With PBE0@PBE, we obtain for a nanosheet of BrCdI3Sn (space group Cm, monoclinic) (1 layer thick) (remark: doubtful) a VBM depth below vacuum of 6.60 eV.